C<sub>15</sub>H<sub>17</sub>F<sub>2</sub>NO<sub>2</sub> [P2<sub>1</sub>]; r²SCAN+rVV10; ΔE<sub>f</sub> -0.24 eV atom⁻¹